Computed values

Crystal  Symmetry  System  Functional  Result
1T-ZrTe2  -  substitutional Ba on the Zr site (Ba_Zr), 1 out of 9  r²SCAN+rVV10  cell length a 4.102 Å; c-axis lattice parameter 6.620 Å; average bond length at the dopant site (6 nearest neighbors) 3.249 Å; relative variation of the volume per atom 4.281 %
In2Al3P2As3  No. 8  -  DFT (r2SCAN)  cell length a 13.46 Å; lattice parameter b 4.075 Å; c-axis lattice parameter 9.986 Å